First-principles data

1. the reaction RuCl(CO)* → Ru(CO)* + Cl* on Al-terminated RuAl(100): harmonic transition-state theory on optB88-vdW//rev-vdW-DF2 (remark: the same calculation in rev-vdW-DF2 missed its lab check on barriers) log10(kf/s⁻¹) at 200 °C 9.5, log10(kf/s⁻¹) at 300 °C 10.1, log10(kf/s⁻¹) at 400 °C 10.5, log10 of the reverse rate constant in s⁻¹ at 300 °C, per site at unit coverages 7.9